{"compound": "the reaction MoN(CO)2* → Mo(CO)2* + N* on Mo/N-terminated β-Mo2N(001)", "method": "rev-vdW-DF2", "magnitude of the imaginary vibrational wavenumber at the saddle point, slab kept rigid [cm-1]": 178, "net Bader charge of the adsorbate at the transition state [e]": -1.77}